Simulation summary

[r2SCAN + spin-orbit coupling] Ac2AsH3 (space group C2/m): valence spin splitting = 0.00 meV, valence spin splitting coefficient α = 0.00 eV Å, conduction spin splitting = 0.00 meV, conduction spin splitting coefficient α = 0.00 eV Å
[r2SCAN] MnGa2S4 (space group I-42m): hole mass (in the ab plane) = 0.75 m_e, hole mass (along c) = 1.8 m_e
[r2SCAN] TiTaCu2Ge4 (space group P4mm): nearest neighbours (Cu–Ge) = 2.46 Å, nearest neighbours (Ge–Ge) = 2.59 Å, nearest neighbours (Ti–Ge) = 2.69 Å, nearest neighbours (Ta–Ge) = 2.71 Å
[r2SCAN + spin-orbit coupling] L21 Au2MnAl: orbital moments (spins along a, Au) = 0.017 μB, orbital moments (spins along a, Mn) = -0.012 μB
[r2SCAN] LaAuAs2 (space group Pnma): mean Bader charge (La) = 1.63 e, mean Bader charge (Au) = -0.30 e, mean Bader charge (As) = -0.66 e
[r2SCAN] Na3Ir(NO2)6 (space group R-3m): hole mass (in the ab plane) = 3.5 m_e, hole mass (along c) = 2.0 m_e
[r2SCAN+rVV10] C30H24N10O2 (space group P-1): calculated least direct gap = 2.11 eV
[r2SCAN] Ca3AuIn3Sn2 (space group P-62m): plasma frequency = 2.96 eV, rms Fermi velocity = 6.77 ×10⁵ m/s, resistivity times mean free path = 39.4 ×10⁻¹⁶ Ω m², lowest plasma frequency = 2.83 eV, highest plasma frequency = 3.19 eV, resistivity times mean free path along best axis = 32.0 ×10⁻¹⁶ Ω m²
[r2SCAN] HfTi3As4 (space group P3m1): shear modulus = 77.8 GPa, Young's modulus = 194 GPa, Poisson ratio = 0.25, density = 7.20 g/cm³, hydrostatic bulk modulus = 127 GPa, universal anisotropy index = 0.68
[r2SCAN] V2CSe (space group P6_3/mmc): unscreened plasma energy of free electrons = 3.11 eV, least unscreened plasma energy over polarisations = 2.14 eV, lowest plasmon = 22.99 eV, plasmonic quality −ε1/ε2 at 633 nm = 0.08, sunlight absorbed by an opaque piece = 44 %, daylight through a 10 nm film = 35 %
[HSE06] Ba2YTiO6 (space group Fm-3m): calculated band gap = 0.00 eV
[r2SCAN+rVV10] C6H8NNaO5 (space group Ima2): nearest neighbours (O–H) = 0.98 Å, nearest neighbours (C–H) = 1.08 Å, nearest neighbours (O–N) = 1.24 Å, nearest neighbours (C–O) = 1.30 Å, nearest neighbours (C–C) = 1.37 Å, nearest neighbours (Na–O) = 2.32 Å